Ba2TiSnO6 (space group Fm-3m, #225), at p = 9 GPa | r2SCAN+rVV10 | calculated band gap: 3.63 eV
Ga5As4Sb (space group Cm, #8), ε_[010] = +4.5%, uniaxial | GGA-PBEsol | strain energy Es: 14.11 meV/atom | uniaxial stress (tension positive): 4.062 GPa
BiScAl2O6 (space group I-42m), at 8 GPa | DFT-LDA | electron band mass: 0.28 m0
rock-salt YN (space group Fm-3m), -0.8% biaxial strain in the (001) plane | GGA-PBEsol | strain energy Es: 2.605 meV/atom | half-trace of the in-plane stress tensor (compression negative): -3.333 GPa
CoPt2Si6 (space group I4/mmm, #139) | revPBE | calculated band gap: 0.00 eV
Hf2ZrTiO8 (space group P-42m), -0.75% uniaxial strain along [100] | GGA-PBEsol | c lattice constant: 5.047 Å | crystallographic density Dx: 8.178 g/cc | mean nearest-neighbor separation: 1.983 Å | shortest Ti–X distance (X in the first shell): 1.860 Å | d_max from Ti to its first coordination shell: 1.860 Å | average Poisson strain: 0.208 %
Ni2Cu3Al5 (space group P4/mmm), +4.5% shear strain between [001] and [100] | GGA-PBEsol | density of states N(E) averaged over approximately EF ± 0.2 eV: 0.231 states/eV per atom
Mg6S3Te2Se (space group P31m, #157), (0001) biaxial strain, ε = -0.5% | GGA-PBE | volume: 27.0 Å^3/atom
Au2NiAg (space group F-43m, #216) | optB88-vdW | volume: 16.1 Å^3/atom
KLiNb2O6 (space group R3, #146) | GGA-PBE (remark: without LO-TO splitting) | maximum zone-center phonon frequency (no LO-TO splitting): 767 cm-1
PdCrO2 (space group R-3m) | GGA-PBE (remark: not the ground state; doubtful) | density of states N(E) averaged over approximately EF ± 0.2 eV: 0.327 states/eV per atom | spin polarization P close to the Fermi level: 20.57 %
Hf3TiAl2C2 (space group P3m1, #156), (10-10) biaxial strain, ε = -1.5% | r²SCAN (remark: doubtful) | strain energy Es: 7.808 meV/atom
HfSi5N8 (space group R-3m, #166) | PET-OMat-S (machine-learned potential) | bulk elastic modulus: 248 GPa
Cs2AuSbBr6 (space group P4/mmm, #123) | PET-MAD-S 1.6 (machine-learned potential) | enthalpy of formation: -1.23 eV per atom
Pb2TeS5 (space group C2/c, #15) | MACE-MPA-0 (machine-learned potential) | enthalpy of formation: -0.09 eV per atom
PdNi3Ge4 (space group Pm, #6), ε_[010] = +3%, uniaxial | optB88-vdW | density of states N(E) averaged over approximately EF ± 0.2 eV: 0.341 states/eV per atom
In2GaAlN4 (space group Cm), -2% uniaxial strain along [100] | PET-OMat-S (machine-learned potential) | volume: 13.3 Å^3/atom
Sb2Se3 (space group Pnma, #62), ε_[001] = -3%, uniaxial | PBE+D3(BJ) (remark: doubtful) | electron band mass: 0.16 m0; vs observed: unstrained Sb2Se3 (Pnma): electron mass = 2.2 m_e
HfTiS4 (space group Cmmm, #65), +4.5% (001) biaxial strain, out-of-plane dimension fixed | GGA-PBE | mean nearest-neighbor separation: 2.473 Å | shortest Ti–X distance (X in the first shell): 2.432 Å | d_max from Ti to its first coordination shell: 2.680 Å
HfTiZr2O8 (space group I-42m, #121), +2.25% (001) biaxial strain, out-of-plane dimension fixed | PBEsol+U | strain energy Es: 18.62 meV/atom | half-trace of the in-plane stress tensor (compression negative): 11.67 GPa
Cu2InGaS4 (space group I-4, #82), (001) biaxial strain, ε = -1% | GGA-PBE | calculated band gap: 0.36 eV
SbNb2AsO10 (space group Pm), +1.2% biaxial strain in the (001) plane | r²SCAN | a-axis lattice constant: 3.899 Å | cell parameter along the b axis: 3.773 Å | c lattice constant: 12.57 Å | crystallographic density Dx: 4.872 g/cc | mean nearest-neighbor separation: 1.869 Å | shortest As–X distance (X in the first shell): 1.714 Å
Ga3AlNAs3 (space group Cm, #8) | AM05 | volume: 19.7 Å^3/atom
HfZr4C2N3 (space group R-3m, #166) | PET-OMat-S (machine-learned potential) | volume: 12.4 Å^3/atom